Simulation summary

Q: What does ωB97M-V//ωB97X-D3(BJ) give for gaseous TiCl3(O2CH) (name: trichloro(formato)titanium)?
A: The Cl 3p share of the orbital emptied by vertical ionization is 99 % and the root-mean-square radius of the orbital emptied by vertical ionization is 2.1 Å.

Q: What does ωB97M-V//ωB97X-D3(BJ) give for gaseous TaCl4(OSiH3) (name: tetrachloro(siloxo)tantalum)?
A: The Cl 3p share of the orbital emptied by vertical ionization is 99 % and the root-mean-square radius of the orbital emptied by vertical ionization is 2.4 Å.

Task: estimate the ωB97M-V//ωB97X-D3(BJ) result for gaseous [ZnCl2]2 (name: zinc dichloride dimer).
Answer: Cl 3p share of the orbital emptied by vertical ionization 96 % and root-mean-square radius of the orbital emptied by vertical ionization 1.8 Å

Q: What does ωB97M-V//ωB97X-D3(BJ) give for gaseous ZnCl2(CO) (name: carbonyldichlorozinc)?
A: The Cl 3p share of the orbital emptied by vertical ionization is 97 % and the root-mean-square radius of the orbital emptied by vertical ionization is 2.3 Å.

Task: estimate the ωB97M-V//ωB97X-D3(BJ) result for gaseous BCl2(OtBu) (name: (tert-butoxy)dichloroborane).
Answer: Cl 3p share of the orbital emptied by vertical ionization 52 %, C 2p share of the orbital emptied by vertical ionization 22 %, O 2p share of the orbital emptied by vertical ionization 19 %, H 1s share of the orbital emptied by vertical ionization 4 % and root-mean-square radius of the orbital emptied by vertical ionization 2.3 Å

Q: What does ωB97M-V//ωB97X-D3(BJ) give for gaseous CH2ClCH2Cl (name: 1,2-dichloroethane)?
A: The Cl 3p share of the orbital emptied by vertical ionization is 83 %, the C 2p share of the orbital emptied by vertical ionization is 12 % and the root-mean-square radius of the orbital emptied by vertical ionization is 2.3 Å.

Task: estimate the ωB97M-V//ωB97X-D3(BJ) result for gaseous AlCl3(NMe3) (name: trichloro(trimethylamine)aluminium).
Answer: Cl 3p share of the orbital emptied by vertical ionization 99 % and root-mean-square radius of the orbital emptied by vertical ionization 2.3 Å

Q: What does ωB97M-V//ωB97X-D3(BJ) give for gaseous GeMe3Cl (name: chlorotrimethylgermane)?
A: The Cl 3p share of the orbital emptied by vertical ionization is 44 %, the C 2p share of the orbital emptied by vertical ionization is 41 %, the Ge 4p share of the orbital emptied by vertical ionization is 6 %, the H 1s share of the orbital emptied by vertical ionization is 4 % and the root-mean-square radius of the orbital emptied by vertical ionization is 2.1 Å.